compound & case & method & distance from Si to its nearest bonded O neighbour [Å] & max. Si-O bond distance [Å] & height above the topmost non-hydrogen atom of the adsorbate-free surface [Å] \\
\hline
unpassivated germanium (100) in the p(2×2) tilted-dimer structure & Si atom (bonded to 4 O) of intact adsorbed Si(OEt)4, at a coverage of 0.78/nm² & r²SCAN+rVV10 & 1.61 & 1.68 & 2.6 \\